Q: What does MACE-MPA-0 (machine-learned potential) give for TaPt6Sn (space group P4/mmm, tetragonal)?
A: The shear modulus (Hill average) is 57.62 GPa, the Young's modulus (Hill average) is 158.5 GPa, the elastic constant C11 is 300.2 GPa, the elastic constant C12 is 178.7 GPa, the elastic constant C13 is 170.6 GPa and the elastic constant C33 is 275.7 GPa.